SCAN run on monoclinic NiP2 (C2/c, No. 15) (remark: doubtful: it includes the strain energy of another functional's geometry) finished: energy relative to the pyrite structure = 16.46 meV/atom